Calculated properties

Ca4Zn3In (#139) by HISS (remark: doubtful) → D(E) averaged from about 0.4 eV below to about 0.4 eV above E_F 0.501 states/eV per atom
ZrNbV4 (#216), Mn_{V}, 1/16 substitution by rMS-RPBEl → D(E) averaged from about 0.4 eV below to about 0.4 eV above E_F 1.397 states/eV per atom
ordered NpAs0.25P0.75 (#229) by PBEsol → D(E) averaged from about 0.4 eV below to about 0.4 eV above E_F 2.276 states/eV per atom, spin polarization P close to the Fermi level 87.30 %, Voigt–Reuss–Hill shear modulus 29.37 GPa, polycrystalline Young's modulus (Hill) 81.15 GPa, ω_max(Γ) of the simulation cell 250.2 cm-1, highest spin moment of any atom 3.382 Bohr magnetons
WRhPtNi (I-4m2) by HSE06 → D(E) averaged from about 0.4 eV below to about 0.4 eV above E_F 0.417 states/eV per atom
Ca2MgRuO6 (C2/m), neutral Mg-on-Ru antisite, 40-atom cell by r2SCAN (remark: doubtful: the average over energy may be far from the value at the Fermi level itself, and can even change the other way) → D(E) averaged from about 0.4 eV below to about 0.4 eV above E_F 0.354 states/eV per atom, spin polarization P close to the Fermi level 56.79 %
TiRhPdCu (Pmmm), neutral Pd-on-Ti antisite, 32-atom cell by HSE06 → D(E) averaged from about 0.4 eV below to about 0.4 eV above E_F 0.265 states/eV per atom
Ti2Ir6B (Fm-3m) by r2SCAN-L → D(E) averaged from about 0.4 eV below to about 0.4 eV above E_F 0.418 states/eV per atom
Rh3Bi2S2 (I213) by MS-PBEl → D(E) averaged from about 0.4 eV below to about 0.4 eV above E_F 0.490 states/eV per atom
B2 IrAl, Au_{Al}, 1/16 substitution by r2SCAN → D(E) averaged from about 0.4 eV below to about 0.4 eV above E_F 0.174 states/eV per atom
YZrHCl (#160) by LDA → D(E) averaged from about 0.4 eV below to about 0.4 eV above E_F 0.905 states/eV per atom
Hf2TaSe4Te2 (#156), S_{Te} (next to 3 Hf), 1/8 substitution by HSE06+D3(BJ) → D(E) averaged from about 0.4 eV below to about 0.4 eV above E_F 0.249 states/eV per atom
LaRu2Sb2 (Cmme), Mn substituting for Ru (5-fold site), 1 in 12 by HSE06 → D(E) averaged from about 0.4 eV below to about 0.4 eV above E_F 0.426 states/eV per atom, spin polarization P close to the Fermi level -4.24 %, net spin magnetic moment per cell 4.3 Bohr magnetons, highest spin moment of any atom 4.209 Bohr magnetons
CaRh2Ge2 (P4/nmm), neutral Ca vacancy, 30-atom cell by HISS → D(E) averaged from about 0.4 eV below to about 0.4 eV above E_F 0.317 states/eV per atom
WMo2Al (#131), neutral V_{Mo}, supercell of 32 atoms by HSEsol → D(E) averaged from about 0.4 eV below to about 0.4 eV above E_F 0.396 states/eV per atom
Ba2Zn4InGe3 (#115), neutral N_{i}, supercell of 30 atoms by r2SCAN+SOC → D(E) averaged from about 0.4 eV below to about 0.4 eV above E_F 0.291 states/eV per atom
Rh3Ni2CuAl6 (C2/m), Pd substituting for Rh (site 1 of 2), 1 in 9 by HSE06 → D(E) averaged from about 0.4 eV below to about 0.4 eV above E_F 0.322 states/eV per atom
Hf4C2SbTe (#187), Si_{C}, 1/8 substitution by r2SCAN → D(E) averaged from about 0.4 eV below to about 0.4 eV above E_F 0.332 states/eV per atom
AuAgCuIn (#156), neutral V_{Ag}, supercell of 36 atoms by BEEF-vdW → D(E) averaged from about 0.4 eV below to about 0.4 eV above E_F 0.293 states/eV per atom
InTe (#225), Sb_{In}, dopant: Sb, 3.7% by r2SCAN-L (remark: doubtful: the k-mesh, or the interpolation on it, may be too coarse) → D(E) averaged from about 0.4 eV below to about 0.4 eV above E_F 0.495 states/eV per atom
MoRh4 (#139) by r2SCAN+rVV10 → D(E) averaged from about 0.4 eV below to about 0.4 eV above E_F 1.063 states/eV per atom
Au4AgCu2 (#55), neutral Ag_{Cu}, supercell of 28 atoms by r2SCAN → D(E) averaged from about 0.4 eV below to about 0.4 eV above E_F 0.291 states/eV per atom
PtNi5Ga2 (I4/mmm), Cu substituting for Pt, 1 in 4 by PBEsol → D(E) averaged from about 0.4 eV below to about 0.4 eV above E_F 0.960 states/eV per atom, spin polarization P close to the Fermi level -23.29 %, net spin magnetic moment per cell 4.895 Bohr magnetons, highest spin moment of any atom 0.287 Bohr magnetons
Cs2CoF6 (#225), Al_{Co}, 1/4 substitution by r2SCAN → D(E) averaged from about 0.4 eV below to about 0.4 eV above E_F 0.534 states/eV per atom, spin polarization P close to the Fermi level -47.91 %, net spin magnetic moment per cell 3.991 Bohr magnetons, highest spin moment of any atom 1.053 Bohr magnetons
ordered LaTe0.5Se0.25S0.25 (#10), neutral O_{i}, supercell of 32 atoms by r2SCAN → D(E) averaged from about 0.4 eV below to about 0.4 eV above E_F 0.503 states/eV per atom
SrMgCu2Si2 (C2/m) by HSE06 → D(E) averaged from about 0.4 eV below to about 0.4 eV above E_F 0.341 states/eV per atom
SrCa2Au (#99) by r2SCAN → D(E) averaged from about 0.4 eV below to about 0.4 eV above E_F 0.818 states/eV per atom
IrAgCu6 (#123) by LDA → D(E) averaged from about 0.4 eV below to about 0.4 eV above E_F 0.597 states/eV per atom
BaSi (#62) by r2SCAN+SOC → D(E) averaged from about 0.4 eV below to about 0.4 eV above E_F 0.352 states/eV per atom
Ru3Pt4NiAl4 (#8) by HSE06 → D(E) averaged from about 0.4 eV below to about 0.4 eV above E_F 0.492 states/eV per atom
Ag3In4Sn (P3m1), neutral In-on-Sn antisite, 32-atom cell by BLYP (remark: doubtful) → D(E) averaged from about 0.4 eV below to about 0.4 eV above E_F 0.360 states/eV per atom
MoNi14Ga (P4/mmm), neutral Ni vacancy (site 2 of 5), 32-atom cell by GAM → D(E) averaged from about 0.4 eV below to about 0.4 eV above E_F 1.240 states/eV per atom, spin polarization P close to the Fermi level -54.55 %, net spin magnetic moment per cell 10.74 Bohr magnetons, highest spin moment of any atom 0.822 Bohr magnetons
ScPt2Zn (#139) by r2SCAN+rVV10 → D(E) averaged from about 0.4 eV below to about 0.4 eV above E_F 0.293 states/eV per atom